[DFT-PBEsol] tetragonal La3TiAl2O9 (space group #123): energy of formation = -3.39 eV/atom
[DFT (LDA)] trigonal titanium(IV) carbide (TiC) (space group #156) (remark: doubtful: it includes the strain energy of another functional's geometry): energy of formation = 0.25 eV/atom; vs observed: TiC (Fm-3m): formation enthalpy = -184.1 kJ/mol (298.15 K, oxygen bomb calorimetry)
[PET-MAD-S 1.6 (machine-learned potential)] cubic Nb6BiSb (space group #200): lowest optical phonon at the zone centre (negative if imaginary) = 89.35 cm⁻¹
[DFT-PBE] trigonal Sn3GeSi2 (space group #156) (remark: without LO-TO splitting): top optical phonon = 359 cm-1
[SCAN] VSe (space group P63/mmc) (remark: not the ground state; doubtful: it includes the strain energy of another functional's geometry): energy of formation = -0.89 eV/atom
[DFT-PBEsol] orthorhombic silver metasilicate (Ag2SiO3) (space group #63) (remark: doubtful: it includes the strain energy of another functional's geometry): energy of formation = -1.41 eV/atom
[PET-OMat-S (machine-learned potential)] trigonal AlGaNAs (space group #156): energy of formation = -0.30 eV/atom
[r2SCAN+rVV10] MnSeO4 (space group Cmcm): largest spin moment on one atom = 4.524 μB; vs observed: ordered moment = 4.76 μB (α, NiSO4 type, for Mn, 5 K, neutron diffraction)
[revTPSS] MnFe2 (space group C2/m) (remark: doubtful: it includes the strain energy of another functional's geometry): energy of formation = 0.04 eV/atom
[DFT (LDA)] orthorhombic KBiTi2O6 (space group #38): theoretical band gap = 2.43 eV; vs observed: K0.5Bi0.5TiO3 (alloy, P4mm): optical gap = 3.01 eV (ceramic, direct, (αhν)^2 plot, UV-visible Tauc plot)
[DFT-PBE] tantalum(IV) selenide (TaSe2), freestanding sheet: mean distance to the nearest neighbour = 2.612 Å, height between the outermost atoms = 3.354 Å, lattice constant a = 3.470 Å, mean distance from the Ta site to its 6 nearest neighbours = 2.612 Å
[DFT-PBE] tetragonal SrLaScO4 (space group #107): volume = 14.9 Å³/atom
[DFT-PBE] MnCoPtPd (space group Pmmm): density = 12.30 g/cm³, mean distance to the nearest neighbour = 2.689 Å, lattice constant a = 3.735 Å, lattice constant b = 3.870 Å, lattice constant c = 3.880 Å, mean distance from the Co site to its 12 nearest neighbours = 2.707 Å
[DFT-PBEsol] monoclinic ZrSnO4 (space group #5): density = 2.979 g/cm³, mean distance to the nearest neighbour = 1.937 Å
[RPBE] Co (space group Fm-3m): net moment = 1.67 μB/atom; vs observed: saturation moment per atom = 1.753 μB (fcc, 0 K)
[DFT (LDA)] tetragonal WNi (space group #123): density of states within about 0.2 eV of the Fermi level = 0.877 states/eV per atom, mean Fermi velocity = 4.393 10⁵ m/s
[DFT-PBEsol] InAlPAs (space group Pmm2), on the lattice of InGaPAs: lowest optical phonon at the zone centre (negative if imaginary) = 76.49 cm⁻¹
[DFT-PBE] SnGe3 (space group P-4m2): volume = 26.9 Å³/atom
[revPBE] cubic Na3SbTe4 (space group #221), fixed Ag3SbTe4 cell (remark: doubtful): density of states within about 0.2 eV of the Fermi level = 0.649 states/eV per atom
[DFT-PBEsol] monoclinic ordered Ga0.625Al0.375As0.25Sb0.75 (space group #6), +2.4% [010] uniaxial strain, lateral dimensions fixed: mean distance to the nearest neighbour = 2.585 Å, shortest distance from As to its first shell of neighbours = 2.491 Å, longest distance from As to its first shell of neighbours = 2.570 Å
[MACE-MPA-0+D3(BJ) (machine-learned potential)] trigonal ordered Hf0.5Zr0.5S1.5Se0.5 (space group #156): elastic constant C44 = 7.97 GPa, Poisson's ratio (Hill average) = 0.252
[MACE-MPA-0 (machine-learned potential)] CsCl-type ScAl: volume = 19.6 Å³/atom
[DFT-PBEsol] AgCuCd (space group Imma), +1.5% uniaxial strain along [001]: density of states within about 0.2 eV of the Fermi level = 0.347 states/eV per atom, energy relative to the unstrained cell = 0.569 meV/atom, uniaxial stress, positive in tension = 0.719 GPa
[PBE+D3(BJ)] rhombohedral diindium trisulfide (In2S3) (space group #166), +1.5% (0001) biaxial strain: lowest optical phonon at the zone centre (negative if imaginary) = -91.22 cm⁻¹